Calculated properties

r2SCAN+rVV10 with HSE06 band edges predicts that Fm-3m RbCl(100) on P21/c TaON(100), lattice match 2 has a valence band offset ΔE_v (positive if lower in TaON) of -0.231 eV and a conduction band offset ΔE_c (positive if lower in TaON) of 2.98 eV.

r2SCAN+rVV10 with HSE06 band edges gives HfSSe on PdSe2 (remark: this method failed a lab check: barrier for holes) a valence band offset ΔE_v (positive if lower in HfSSe) of 0.198 eV.

r2SCAN+rVV10 with HSE06 band edges gives the CaMoO4(001) (scheelite type)–Rh(001) interface an n-type SBH of 1.03 eV.

r2SCAN predicts that Ba7Bi3O2 (space group I4/mmm) has an atomic volume of 36 Å3/atom.

r2SCAN+rVV10 gives P-421m BaSe3(100) on Fd-3m La2Zr2O7(110), fit 2 an interface separation energy of 0.462 J m⁻², a minimum atom–atom distance between film and substrate of 2.31 angstrom and a potential step due to the interface dipole of 1.37 eV.

r2SCAN+rVV10 gives the R-3m Sr2NBr(10-14)/Pna21 CdP2(100) interface an interface separation energy of 0.715 J m⁻², a minimum atom–atom distance between film and substrate of 2.15 angstrom and a potential step due to the interface dipole of -1.56 eV.

r2SCAN gives orthorhombic Sr2ScO3 (space group Immm) a first-stage gravimetric Mg uptake capacity of 9.1 %.

r2SCAN+rVV10 predicts that monolayer phosphorene on Cu(100) has a rigid work of separation of 1.57 J m⁻², an interlayer distance of 2.13 angstrom, a contact work function of 4.66 eV and a VL shift on addition of the two-dimensional layer of -0.0892 eV.